Simulation summary

a-InGaZnO4, O atom (neighbours Zn at 1.91 Å (which has 4 O), Zn at 2.06 Å (5 O), In at 2.09 Å (5 O), In at 2.28 Å (6 O)), quenched structure 6, no defects, broadening of 1 eV, energy axis shifted so the ZnO peak matches experiment; LAK with a full core hole on r2SCAN geometries (remark: such values missed their lab check; a learned potential made the glass); E_onset (O K-edge, σ = 0.25 Mb): 531.56 eV; intensity-weighted mean energy of the O K-edge absorption (528–548 eV): 538.77 eV; E_peak (O K-edge XAS, peak 1 of 4): 533.7 eV; E_peak (O K-edge XAS, 2nd of 4 peaks): 536.5 eV; photon energy at the 3rd of 4 O K-edge absorption maxima: 538.3 eV; position of the 4th of 4 absorption peaks at the O K edge: 544.5 eV